Calculated properties

Calculations on Ga at the Cu(111)‖3C-SiC(111) coincidence interface, SiC being Si-terminated (area per solute 0.72 nm², supercell with 13:9 surface cells, rotation angle 13.9°, in-plane strains in SiC of -1.4% and -1.4%) with r²SCAN (remark: not checked against measurements; an idealized interface, with no sites tried inside the SiC; the conductor would break within itself first; includes a transfer of charge that parted faces wouldn't have) yield a solute segregation energy to the free SiC fracture surface relative to a substitutional site in bulk Cu (negative if bound) of -1.04 eV.
Calculations on Hf at the Cu(111)/TaN(0001) coincidence interface with N-terminated WC-type TaN (area per solute 0.66 nm², supercell with 4:3 surface cells, rotation angle 30°, in-plane strains in TaN of -0.6% and -0.6%) with r²SCAN (remark: not checked against measurements; an idealized interface, with no sites tried inside the TaN; may depend strongly on the coverage; the two sides sheared, so it depends on the coverage; the fracture surfaces are metastable) yield a solute segregation energy to the free TaN fracture surface relative to a substitutional site in bulk Cu (negative if bound) of -4.09 eV.
With r²SCAN, we obtain for W solute at a Σ17 [001](410) symmetric tilt GB in fcc Cu (1 solute atom per 0.79 nm²) (remark: not checked against measurements) a solute segregation energy at the fracture surface, lowest-energy site of both surfaces, relative to a substitutional site in bulk Cu (negative means attraction to the surface) of -0.41 eV.